Formula  Space group  System  Method  Remark  ΔE_ads(NH) at the RPBE level [eV]
Ba₃Al₁₂S₂₀  #31  (010)-oriented surface  RPBE  relaxed again to a volume 8% larger than its try's  -1.49